PS2Se2Y (P-1); r²SCAN+rVV10 (remark: without LO-TO splitting); highest zone-center phonon 532 cm⁻¹